According to r²SCAN molecular dynamics, the recoil ejection of Cu from the surface of adsorbate-free Cu2O(111) (single recoil event of 4.418 eV, Cu knocked outward at 0° to the surface normal, starting 1.23 Å below the highest atom, 1 Cu-O bond to the substrate, 1.24 nm² supercell at 0 K) (remark: may be off, as the trajectory didn't conserve energy well) has a force pulling the Cu atom back toward the surface at 15.23 fs of 1.17 eV/Å, a force pulling the Cu atom back toward the surface at 31.24 fs of 1.02 eV/Å, a force pulling the Cu atom back toward the surface at 45.57 fs of 1.26 eV/Å, a force pulling the Cu atom back toward the surface at 63.57 fs of 1.32 eV/Å, a force pulling the Cu atom back toward the surface at 84.57 fs of 1.34 eV/Å and a force pulling the Cu atom back toward the surface at 108.57 fs of 1.12 eV/Å.